Au(SeO3)Cl (space group P-1); r2SCAN+rVV10; effective hole mass for density of states calculations: 8.1 m0; N_V (300 K): 5.8e+20 cm⁻³; valence-band separation E_v1 − E_v2: 0.00 eV
monoclinic CaH₃SBr₃ (space group Cm); r2SCAN+rVV10; effective hole mass for density of states calculations: 7.7 m0; N_V (300 K): 5.4e+20 cm⁻³; valence-band separation E_v1 − E_v2: 0.00 eV
Ti2VCl6 (space group C2/m); r2SCAN+U+rVV10; effective hole mass for density of states calculations: 14 m0; N_V (300 K): 1.3e+21 cm⁻³; energy offset ΔE to the next same-spin valence band: 0.00 eV
monoclinic Al₂SeS₂ (space group C2/m); r2SCAN+rVV10; effective hole mass for density of states calculations: 1.9 m0; N_V (300 K): 6.3e+19 cm⁻³; valence-band separation E_v1 − E_v2: 0.40 eV
HgZr2Br4 (space group C2/m); r2SCAN+rVV10; effective hole mass for density of states calculations: 1.6 m0; N_V (300 K): 5.2e+19 cm⁻³; valence-band separation E_v1 − E_v2: 0.30 eV
monoclinic Mn₂Sb₃O₆Cl (space group P2/c); r2SCAN+U+rVV10; effective hole mass for density of states calculations: 4.1 m0; N_V (300 K): 2.1e+20 cm⁻³; energy offset ΔE to the next same-spin valence band: 0.04 eV
orthorhombic TlMgPO₄·6H₂O (space group Pmn2₁); r2SCAN+rVV10; effective hole mass for density of states calculations: 17 m0; N_V (300 K): 1.8e+21 cm⁻³; valence-band separation E_v1 − E_v2: 0.00 eV
orthorhombic GaOF (space group Pmmn); r2SCAN+rVV10; effective hole mass for density of states calculations: 4.4 m0; N_V (300 K): 2.3e+20 cm⁻³; valence-band separation E_v1 − E_v2: 0.84 eV
monoclinic BaS₂F₁₀ (space group C2/c); r2SCAN+rVV10; effective hole mass for density of states calculations: 14 m0; N_V (300 K): 1.3e+21 cm⁻³; valence-band separation E_v1 − E_v2: 0.00 eV
monoclinic V₂O₅ (space group C2/m); r2SCAN; effective hole mass for density of states calculations: 7.0 m0; N_V (300 K): 4.6e+20 cm⁻³; valence-band separation E_v1 − E_v2: 0.09 eV
monoclinic C₇H₅N₄Tl (space group C2/c); r2SCAN+rVV10; effective hole mass for density of states calculations: 4.2 m0; N_V (300 K): 2.2e+20 cm⁻³; valence-band separation E_v1 − E_v2: 0.00 eV
monoclinic Sb₂AsSe₂ (space group C2/m); r2SCAN+rVV10; effective hole mass for density of states calculations: 0.50 m0; N_V (300 K): 9e+18 cm⁻³; valence-band separation E_v1 − E_v2: 0.35 eV
orthorhombic TlH₂SCl (space group Pmma); r2SCAN+rVV10; effective hole mass for density of states calculations: 0.65 m0; N_V (300 K): 1.3e+19 cm⁻³; valence-band separation E_v1 − E_v2: 0.88 eV
CuP4S3Br (space group P-1); r2SCAN+rVV10; effective hole mass for density of states calculations: 2.6 m0; N_V (300 K): 1.1e+20 cm⁻³; valence-band separation E_v1 − E_v2: 0.03 eV
monoclinic NbS₂Br₂ (space group C2/m); r2SCAN+rVV10; effective hole mass for density of states calculations: 4.8 m0; N_V (300 K): 2.7e+20 cm⁻³; valence-band separation E_v1 − E_v2: 0.73 eV
monoclinic PtSnSe₄ (space group C2/m); r2SCAN+rVV10; effective hole mass for density of states calculations: 0.61 m0; N_V (300 K): 1.2e+19 cm⁻³; valence-band separation E_v1 − E_v2: 0.52 eV